First-principles data

At the r2SCAN level, PtLaP (space group P63/mmc) shows a bare plasma frequency ωpl of 2.10 eV, a square root of the mean-square Fermi velocity of 3.66 ×10⁵ m/s, a product of resistivity and mean free path of 45.5 ×10⁻¹⁶ Ω m², a smallest intraband plasma frequency of 1.50 eV, a largest principal value of ωp of 2.34 eV and a product of bulk resistivity and mean free path (ρ0λ) along the optimal axis of 38.7 ×10⁻¹⁶ Ω m².
At the r2SCAN level, Pd3La2Si (space group Fmmm) shows a bare plasma frequency ωpl of 2.59 eV, a square root of the mean-square Fermi velocity of 3.06 ×10⁵ m/s, a product of resistivity and mean free path of 25.7 ×10⁻¹⁶ Ω m², a smallest intraband plasma frequency of 1.90 eV, a largest principal value of ωp of 3.01 eV and a product of bulk resistivity and mean free path (ρ0λ) along the optimal axis of 20.9 ×10⁻¹⁶ Ω m².
At the r2SCAN level, Ga3Ge (space group Fm-3m) shows a bare plasma frequency ωpl of 11.92 eV, a square root of the mean-square Fermi velocity of 15.7 ×10⁵ m/s and a product of resistivity and mean free path of 5.67 ×10⁻¹⁶ Ω m².
According to r2SCAN, Ni2ScB4 (space group Immm) has a bare plasma frequency ωpl of 3.89 eV, a square root of the mean-square Fermi velocity of 3.17 ×10⁵ m/s, a product of resistivity and mean free path of 11.7 ×10⁻¹⁶ Ω m², a smallest intraband plasma frequency of 3.50 eV, a largest principal value of ωp of 4.30 eV and a product of bulk resistivity and mean free path (ρ0λ) along the optimal axis of 9.13 ×10⁻¹⁶ Ω m².
At the r2SCAN level, Mg6Ca6Ba (space group Immm) shows a bare plasma frequency ωpl of 3.44 eV, a square root of the mean-square Fermi velocity of 4.08 ×10⁵ m/s, a product of resistivity and mean free path of 18.6 ×10⁻¹⁶ Ω m², a smallest intraband plasma frequency of 3.22 eV, a largest principal value of ωp of 3.78 eV and a product of bulk resistivity and mean free path (ρ0λ) along the optimal axis of 15.4 ×10⁻¹⁶ Ω m².
According to r²SCAN+rVV10, PuPdRbTe3 (space group P21/m) has a bare plasma frequency ωpl of 1.22 eV, a square root of the mean-square Fermi velocity of 2.51 ×10⁵ m/s, a product of resistivity and mean free path of 87.8 ×10⁻¹⁶ Ω m², a smallest intraband plasma frequency of 0.21 eV, a largest principal value of ωp of 2.06 eV and a product of bulk resistivity and mean free path (ρ0λ) along the optimal axis of 30.8 ×10⁻¹⁶ Ω m².
According to r2SCAN, Co8Rh2Pt (space group C2/m) has a bare plasma frequency ωpl of 5.26 eV, a square root of the mean-square Fermi velocity of 4.04 ×10⁵ m/s, a product of resistivity and mean free path of 9.07 ×10⁻¹⁶ Ω m², a smallest intraband plasma frequency of 5.08 eV, a largest principal value of ωp of 5.50 eV and a product of bulk resistivity and mean free path (ρ0λ) along the optimal axis of 8.28 ×10⁻¹⁶ Ω m².
According to r2SCAN, Zn3AuMg4 (space group R-3m) has a bare plasma frequency ωpl of 8.09 eV, a square root of the mean-square Fermi velocity of 12.4 ×10⁵ m/s, a product of resistivity and mean free path of 9.65 ×10⁻¹⁶ Ω m², a smallest intraband plasma frequency of 7.81 eV, a largest principal value of ωp of 8.22 eV and a product of bulk resistivity and mean free path (ρ0λ) along the optimal axis of 9.30 ×10⁻¹⁶ Ω m².
At the r2SCAN level, PtCoGeAs (space group P3m1) shows a bare plasma frequency ωpl of 5.19 eV, a square root of the mean-square Fermi velocity of 5.87 ×10⁵ m/s, a product of resistivity and mean free path of 11.3 ×10⁻¹⁶ Ω m², a smallest intraband plasma frequency of 4.21 eV, a largest principal value of ωp of 5.61 eV and a product of bulk resistivity and mean free path (ρ0λ) along the optimal axis of 9.68 ×10⁻¹⁶ Ω m².
At the r2SCAN level, ordered Mg2.5Zn0.5Sn2 (space group P4/mmm) shows a bare plasma frequency ωpl of 9.38 eV, a square root of the mean-square Fermi velocity of 13.7 ×10⁵ m/s, a product of resistivity and mean free path of 7.95 ×10⁻¹⁶ Ω m², a smallest intraband plasma frequency of 8.42 eV, a largest principal value of ωp of 9.83 eV and a product of bulk resistivity and mean free path (ρ0λ) along the optimal axis of 7.33 ×10⁻¹⁶ Ω m².
According to r2SCAN, Cr6GaSi (space group Pm-3) has a bare plasma frequency ωpl of 2.67 eV, a square root of the mean-square Fermi velocity of 2.89 ×10⁵ m/s and a product of resistivity and mean free path of 20.6 ×10⁻¹⁶ Ω m².
According to r2SCAN, SnGa3Au4Ba2 (space group P-4m2) has a bare plasma frequency ωpl of 4.36 eV, a square root of the mean-square Fermi velocity of 5.51 ×10⁵ m/s, a product of resistivity and mean free path of 16.0 ×10⁻¹⁶ Ω m², a smallest intraband plasma frequency of 3.04 eV, a largest principal value of ωp of 4.89 eV and a product of bulk resistivity and mean free path (ρ0λ) along the optimal axis of 12.4 ×10⁻¹⁶ Ω m².
At the r2SCAN level, Ru3VSc2 (space group Cmmm) shows a bare plasma frequency ωpl of 4.87 eV, a square root of the mean-square Fermi velocity of 6.77 ×10⁵ m/s, a product of resistivity and mean free path of 14.8 ×10⁻¹⁶ Ω m², a smallest intraband plasma frequency of 4.63 eV, a largest principal value of ωp of 5.12 eV and a product of bulk resistivity and mean free path (ρ0λ) along the optimal axis of 13.3 ×10⁻¹⁶ Ω m².
At the r²SCAN+rVV10 level, RhBa5I5 (space group C2/m) shows a bare plasma frequency ωpl of 0.44 eV, a square root of the mean-square Fermi velocity of 1.25 ×10⁵ m/s, a product of resistivity and mean free path of 344 ×10⁻¹⁶ Ω m², a smallest intraband plasma frequency of 0.38 eV, a largest principal value of ωp of 0.50 eV and a product of bulk resistivity and mean free path (ρ0λ) along the optimal axis of 261 ×10⁻¹⁶ Ω m².
According to r2SCAN, HfBi (space group Cmcm) has a bare plasma frequency ωpl of 2.39 eV, a square root of the mean-square Fermi velocity of 3.36 ×10⁵ m/s, a product of resistivity and mean free path of 30.6 ×10⁻¹⁶ Ω m², a smallest intraband plasma frequency of 1.96 eV, a largest principal value of ωp of 2.60 eV and a product of bulk resistivity and mean free path (ρ0λ) along the optimal axis of 25.8 ×10⁻¹⁶ Ω m².
According to r2SCAN, Rh2Mg5La (space group Immm) has a bare plasma frequency ωpl of 4.44 eV, a square root of the mean-square Fermi velocity of 6.14 ×10⁵ m/s, a product of resistivity and mean free path of 16.2 ×10⁻¹⁶ Ω m², a smallest intraband plasma frequency of 4.23 eV, a largest principal value of ωp of 4.76 eV and a product of bulk resistivity and mean free path (ρ0λ) along the optimal axis of 13.7 ×10⁻¹⁶ Ω m².
According to r2SCAN, Ag4MgCa5 (space group P4/mmm) has a bare plasma frequency ωpl of 5.36 eV, a square root of the mean-square Fermi velocity of 5.91 ×10⁵ m/s, a product of resistivity and mean free path of 11.9 ×10⁻¹⁶ Ω m², a smallest intraband plasma frequency of 4.86 eV, a largest principal value of ωp of 5.60 eV and a product of bulk resistivity and mean free path (ρ0λ) along the optimal axis of 11.1 ×10⁻¹⁶ Ω m².
At the r2SCAN level, Cu2Ga (space group P-62m) shows a bare plasma frequency ωpl of 7.08 eV, a square root of the mean-square Fermi velocity of 9.57 ×10⁵ m/s, a product of resistivity and mean free path of 10.5 ×10⁻¹⁶ Ω m², a smallest intraband plasma frequency of 5.88 eV, a largest principal value of ωp of 7.60 eV and a product of bulk resistivity and mean free path (ρ0λ) along the optimal axis of 9.21 ×10⁻¹⁶ Ω m².
According to r2SCAN, Pd4AcH6 (space group P1) has a bare plasma frequency ωpl of 3.15 eV, a square root of the mean-square Fermi velocity of 6.10 ×10⁵ m/s, a product of resistivity and mean free path of 31.2 ×10⁻¹⁶ Ω m², a smallest intraband plasma frequency of 2.66 eV, a largest principal value of ωp of 3.60 eV and a product of bulk resistivity and mean free path (ρ0λ) along the optimal axis of 23.7 ×10⁻¹⁶ Ω m².
At the r2SCAN level, ZnPt6La2B (space group R-3m) shows a bare plasma frequency ωpl of 3.11 eV, a square root of the mean-square Fermi velocity of 4.91 ×10⁵ m/s, a product of resistivity and mean free path of 26.6 ×10⁻¹⁶ Ω m², a smallest intraband plasma frequency of 2.46 eV, a largest principal value of ωp of 3.39 eV and a product of bulk resistivity and mean free path (ρ0λ) along the optimal axis of 23.0 ×10⁻¹⁶ Ω m².
According to r2SCAN, Zn4Ti3 (space group R-3) has a bare plasma frequency ωpl of 2.18 eV, a square root of the mean-square Fermi velocity of 2.23 ×10⁵ m/s, a product of resistivity and mean free path of 24.6 ×10⁻¹⁶ Ω m², a smallest intraband plasma frequency of 2.03 eV, a largest principal value of ωp of 2.45 eV and a product of bulk resistivity and mean free path (ρ0λ) along the optimal axis of 18.6 ×10⁻¹⁶ Ω m².
At the r2SCAN level, Sc3Ca (space group P-6m2) shows a bare plasma frequency ωpl of 1.70 eV, a square root of the mean-square Fermi velocity of 2.06 ×10⁵ m/s, a product of resistivity and mean free path of 37.7 ×10⁻¹⁶ Ω m², a smallest intraband plasma frequency of 0.78 eV, a largest principal value of ωp of 2.01 eV and a product of bulk resistivity and mean free path (ρ0λ) along the optimal axis of 27.8 ×10⁻¹⁶ Ω m².
According to r2SCAN, CuPtLa2Ge4 (space group Amm2) has a bare plasma frequency ωpl of 3.25 eV, a square root of the mean-square Fermi velocity of 5.24 ×10⁵ m/s, a product of resistivity and mean free path of 26.2 ×10⁻¹⁶ Ω m², a smallest intraband plasma frequency of 2.59 eV, a largest principal value of ωp of 3.74 eV and a product of bulk resistivity and mean free path (ρ0λ) along the optimal axis of 20.6 ×10⁻¹⁶ Ω m².
According to r2SCAN, Ti2Nb8Rh (space group C2/m) has a bare plasma frequency ωpl of 3.99 eV, a square root of the mean-square Fermi velocity of 2.82 ×10⁵ m/s, a product of resistivity and mean free path of 9.48 ×10⁻¹⁶ Ω m², a smallest intraband plasma frequency of 3.76 eV, a largest principal value of ωp of 4.28 eV and a product of bulk resistivity and mean free path (ρ0λ) along the optimal axis of 8.52 ×10⁻¹⁶ Ω m².